Simulation summary

At the r2SCAN level, the Ti-P pair (Ti on Al's site and P on Al's site) in Al [Fm-3m] (108-site supercell, 4.66 Å apart, on lattice sites 4.88 Å apart, sharing 2 host neighbours) shows a minimum P-Al distance of 2.58 Å and a displacement of P from the ideal lattice site of 0.28 Å.